formula; case; method; remark; result
free-standing (111) slab of polar orthorhombic (Pca21) HfO₂ with 5 cation layers; 1 N on O sites at the positive face and as many added H⁺ at the negative face per 45 Å² cell, polar c axis; LDA on r2SCAN+rVV10 geometries; not checked against measurements; "surface energy (mean of both faces, relative to the crystal and free NH3 and H2O at 0 K) 1.75 J/m2; formation energy relative to bulk monoclinic P21/c and gas-phase NH₃ and H₂O at 0 K 537.9 meV per cation; bulk energy difference ΔE, parent phase minus monoclinic (P21/c) phase 48.6 meV per cation; per-pair energy of placing charges on the bare film's surfaces by reaction with NH₃ and elimination of H₂O (negative means energetically favourable) 0.429 eV"
m-ZrO₂ (011) slab in vacuum (P21/c, 8 cation layers); 1 added O (peroxo) per side per 38 Å² cell; HSE06 on r2SCAN+rVV10 geometries; not checked against measurements; "surface energy (mean of both faces, relative to the crystal and free O2 at 0 K) 1.58 J/m2; total energy referenced to the bulk monoclinic (P21/c) crystal and isolated O₂ molecules at T = 0 K 469.0 meV per cation; adsorption energy per O atom as peroxide, relative to the bare film and O₂ (negative if favorable) 0.234 eV; size of the vacuum-level shift from one face to the other 0.01 eV; change in ionization potential relative to the bare film (from the bulk VBM, averaged over both surfaces) 1.03 eV"
a free-standing (-101) film of 12 cation layers cut from monoclinic (P21/c) Hf0.5Zr0.5O2; Hf and Zr in alternate planes, bare; r2SCAN on r2SCAN+rVV10 geometries; not checked against measurements; "surface energy (mean of both faces) 1.52 J/m2; relative energy with the bulk monoclinic (P21/c) phase set to zero 277.7 meV per cation; size of the vacuum-level shift from one face to the other 0.01 eV"